ordered W0.5Mo0.5Te2 (P-6m2) by B3LYP -> calculated energy band gap 1.49 eV
Cs2PtCl3I3 (R3m) by HSE06@PBE -> calculated energy band gap 2.04 eV